CdZn2Se3 (P2_1/m, monoclinic), ultrathin sheet, 2 layers
functional: rVV10
electron affinity: 4.43 eV

AgZn2GaS4, (100) slab, about 11 Å thick ({110} on the underlying tetragonal axes), with Te for the outermost S
functional: HISS+SOC
electron affinity: 3.90 eV